| Compound | Space group | Functional | Result |
|---|---|---|---|
| BaCa2Mg9 | R-3m | r2SCAN | electrons per atom (filled shells, Ba 5p) 6.0; band centre from the Fermi level (filled shells, Ba 5p) -13.95 eV |
| HoCuPb | P6₃/mmc | r2SCAN | electrons per atom (filled shells, Ho 5d) 2.1; band centre from the Fermi level (filled shells, Ho 5d) -2.39 eV; electrons per atom (filled shells, Cu 3d) 9.7; band centre from the Fermi level (filled shells, Cu 3d) -3.18 eV; electrons per atom (filled shells, Pb 6s) 1.5; band centre from the Fermi level (filled shells, Pb 6s) -9.47 eV |
| C₈H₅CuN₂O₂ | P2₁/c | r²SCAN+rVV10 | electrons per atom (filled shells, N 2p) 3.0; band centre from the valence band top (filled shells, N 2p) -6.78 eV; electrons per atom (filled shells, H 1s) 0.6; band centre from the valence band top (filled shells, H 1s) -7.76 eV |
| MgZnIn2 | P4/mmm | r2SCAN | electrons per atom (filled shells, Zn 3d) 10; band centre from the Fermi level (filled shells, Zn 3d) -7.63 eV; electrons per atom (filled shells, In 5s) 1.4; band centre from the Fermi level (filled shells, In 5s) -5.47 eV; electrons per atom (filled shells, In 5p) 2.6; band centre from the Fermi level (filled shells, In 5p) -3.45 eV |